With r²SCAN+D3(BJ)-ATM, we obtain for tetragonal YAsV₂O₈ (I-4m2, no. 119) a formation energy from the elements of -2.50 eV/atom.

With PET-OMat-S (machine-learned potential), we obtain for CaSnAs2 (I-42d) a formation energy from the elements of -0.48 eV/atom.

Calculations on rhombohedral Mo₃N (R-3c, no. 167) with HSE06 yield a formation energy from the elements of -0.15 eV/atom.

With RPA@r²SCAN, we obtain for tetragonal VGeP (P4/nmm, no. 129) a formation energy from the elements of -0.33 eV/atom.

With r²SCAN+SOC, we obtain for tetragonal ScPt₂Ag (I4/mmm, no. 139) a formation energy from the elements of -0.82 eV/atom.

Calculations on cubic MgLiCuZn (F-43m, no. 216) with PBEsol yield a formation energy from the elements of -0.04 eV/atom.

Calculations on Pd3SnSe5 (R3) with SOGGA yield a formation energy from the elements of -0.35 eV/atom.

Calculations on orthorhombic GaAlP₂ (Pmn2₁, no. 31) with PBEsol yield a formation energy from the elements of -0.49 eV/atom.

With r²SCAN, we obtain for rhombohedral Ag₃TiF₇ (R3m, no. 160) a formation energy from the elements of -2.31 eV/atom.

Calculations on Na2TeSOF4 (Cm) with SevenNet-l3i5+D3(BJ) (machine-learned potential) yield a formation energy from the elements of -1.85 eV/atom.

Calculations on tetragonal BaNi₂Ti₂O₇ (I4/mmm, no. 139) with HSE06 (remark: not the ground state) yield a formation energy from the elements of -2.60 eV/atom.

With PET-OMat-S (machine-learned potential), we obtain for cubic RuPdAs (F-43m, no. 216) a formation energy from the elements of -0.19 eV/atom.

With PBEsol, we obtain for tetragonal Cs₂KRbCa₄Sb₄ (I4mm, no. 107) a formation energy from the elements of -0.81 eV/atom.

With RPA@r²SCAN, we obtain for hexagonal VRuSi (P6₃/mmc, no. 194) a formation energy from the elements of -0.46 eV/atom.

With HSE06, we obtain for tetragonal Y₂AgAl₇ (P-4m2, no. 115) (remark: doubtful: it includes the strain energy of another functional's geometry) a formation energy from the elements of -0.34 eV/atom.

With PBEsol, we obtain for trigonal In₅AlN₄As₂ (P3m1, no. 156) a formation energy from the elements of 0.05 eV/atom.

With MS-PBEl, we obtain for Ag3Al (I4/mmm) a formation energy from the elements of -0.12 eV/atom.

With SevenNet-l3i5 (machine-learned potential), we obtain for tetragonal Li₂CaOSe (P4/mmm, no. 123) a formation energy from the elements of -1.85 eV/atom.

Calculations on orthorhombic Pb₂HgSSe₂ (Imm2, no. 44) with vdW-DF3-opt2 (remark: doubtful: it includes the strain energy of another functional's geometry) yield a formation energy from the elements of -0.40 eV/atom.

Calculations on orthorhombic Ag₄CuNCl₂ (Immm, no. 71) with r²SCAN+SOC yield a formation energy from the elements of -0.02 eV/atom.

Calculations on triclinic W₂Mo₂SeS₇ (P1, no. 1) with PET-OMat-S+D3(BJ) (machine-learned potential) yield a formation energy from the elements of -0.93 eV/atom.

With MACE-MPA-0 (machine-learned potential), we obtain for SrBiBS4 (C2/m) a formation energy from the elements of -0.91 eV/atom.

Calculations on cubic Ti₂MoAl (Fm-3m, no. 225) with PET-OMAD-S (machine-learned potential) yield a formation energy from the elements of -0.30 eV/atom.

Calculations on tetragonal Al₂S₂Se (I4₁md, no. 109) with PBEsol yield a formation energy from the elements of -0.98 eV/atom.